First-principles data

compound; symmetry; case; method; result
CuSnO2; P4mm; two-dimensional crystal, 2 layers thick; r2SCAN+D3(BJ); "mean nearest-neighbour distance 2.001 Å; geometric thickness (center to center of the outermost atoms) 6.035 Å; avg. interlayer spacing 4.511 Å"
ordered Al0.5In0.5GaS3; R3; -; DFT-PBEsol; electron band mass 0.11 m0
SbPO4; P21/m; sheet, 2 layers; PBE+D3(BJ); E_vac − E_VBM 6.48 eV
Zr3NbC4; R-3m; -; DFT-PBE; density of states within about 0.4 eV of the Fermi energy 0.244 states/eV per atom